Calculations on the NiB4O7 (110) surface in Cmcm, #63 (terminated by BO over 3 O) with r²SCAN+U yield a surface LUMO depth below the bulk conduction band minimum of 1.23 eV and a mean in-plane tensile surface stress of 1.4 N/m.
Calculations on the IrRhMg4Ge2 (10-10) surface in P-6m2, #187 (terminated by half a layer of Ge over Mg2Ir) with r²SCAN yield a work function φ of 4.0 eV.
Calculations on the Pd3CdO4 (110) surface in Pm-3n, #223 (terminated by PdO2 over Pd) with r²SCAN yield a work function φ of 5.9 eV.
With r²SCAN with HSE06 band edges, we obtain for Bi vacancy in Bi2MgO4 in C2/m (in the growth that favours it most) a defect formation enthalpy with the Fermi energy at midgap of 2.18 eV.
Calculations on C on O's site in As2O5 in P212121 (site 4a at 0.21 0.22 0.25, in equilibrium with the phases into which the crystal would decompose) with r²SCAN with HSE06 band edges (remark: further charges may be stable) yield a formation energy (charge 0, Fermi level at VBM) of 4.71 eV, a formation energy (charge -1, Fermi level at VBM) of 8.00 eV and a formation energy (charge -2, Fermi level at VBM) of 10.96 eV.
With r²SCAN, we obtain for the Al4Y2Sr6O15 (20-1) surface in C2, #5 (terminated by half a layer of Sr over O, from the bulk band edges) an electron affinity of 0.3 eV.
With r²SCAN+rVV10 with HSE06 band edges, we obtain for Ce on the Hg site (Ce(Hg)) in ordered Mg0.25Hg0.75S in P-43m, #215 (in the growth limit that most favours this defect) (remark: further charges may be stable) a defect formation enthalpy with the Fermi energy at midgap of 0.90 eV.
With HSE, we obtain for the manganese metasilicate (001) surface in Pbcn, #60 (terminated by O over SiO, from the bulk band edges) an electron affinity of 2.8 eV.